Calculated properties

formula & space group & case & expt. & theory & remark & result \\
\hline
magnesium platinum sulfide MgPt$_{3}$S$_{8}$ & R-3m, rhombohedral & - & - & rVV10 & - & softest optical mode frequency at q = 0 (negative if unstable) 71.97 cm-1 \\
PbTa2O6 & C2/m & - & - & vdW-DF2 & - & electron band mass 1.13 m_e \\
Ta₂MoCN₂ & Ama2 & - & - & DFT-r2SCAN & - & calculated density 12.18 g/cm^3; mean nearest-neighbour (NN) spacing 2.071 Å; cell length a 5.769 Å; length of lattice vector b 9.125 Å; length of lattice vector c 5.158 Å; average of the 6 shortest interatomic distances from the Mo site 2.162 Å \\
Hf$_{4}$Ge$_{4}$SeS$_{3}$ & I4mm, tetragonal & - & - & PET-OMat-S (machine-learned potential) & - & formation energy per atom -1.0 eV/atom \\
lanthanum vanadium oxide LaVO$_{4}$ & I4$_{1}$/a, tetragonal & relaxed from I41/a & - & DFT (LDA) & - & ΔE relative to I41/amd 7.98 meV/atom \\
Ta4MnCo & I422 & - & - & DFT-r2SCAN & without LO-TO splitting & highest Γ-point phonon frequency 321 cm-1 \\
Y$_{2}$Ni$_{2}$Cu intermetallic & Immm, orthorhombic & - & - & AM05 & - & average DOS within approximately ±0.2 eV of the Fermi level 0.603 states/eV per atom \\
AlBN2 & R3m & +1.5% shear strain between [1-100] and [0001] & - & DD-r²SCANH & - & calculated smallest valence-to-conduction band gap at the same k-point 5.985 eV \\
rubidium cadmium yttrium fluoride RbCdYF$_{6}$ & P312, trigonal & - & - & SevenNet-0 (machine-learned potential) & - & elastic tensor component C$_{44}$ 9.67 GPa; Voigt-Reuss-Hill Poisson ratio ν$_{VRH}$ 0.307; longitudinal sound velocity v$_{l}$ (polycrystalline) 3.230 km/s; transverse acoustic velocity v$_{T}$ in polycrystalline form 1.706 km/s; θ$_{D}$ from the mean sound velocity 204.9 K \\
tin oxide SnO$_{2}$ & C2/m, monoclinic & - & SnO2 (tetragonal, P42/mnm): formation enthalpy = -580.7 kJ/mol (298 K) & N12 & - & formation energy per atom -1.7 eV/atom \\
Li$_{2}$Ga$_{2}$Se$_{3}$Te & C2, monoclinic & +1% equibiaxial strain in (010) & - & DFT-HSE06 & - & calculated bandgap 2.9 eV \\
Ga$_{7}$P$_{6}$Sb & R3m, rhombohedral & - & - & DFT-PBEsol & - & volume per atom 21 Å³ per atom \\